First-principles data

formula & system & functional & remark & energetically favored charge state with the Fermi level at the top of the valence band of amorphous InGaZnO4 [e] & stable defect charge for the Fermi level at the bottom of the conduction band of amorphous InGaZnO4 [e] \\
\hline
N on O's site with added F near the interface of amorphous SiO2 on amorphous InGaZnO4 & 1.3 Å into the amorphous InGaZnO4 from interface 1 & TASK & one site in one model; shallow levels aren't counted; includes a wider rearrangement of the stack; its depth differs with its charge & 4 & -2 \\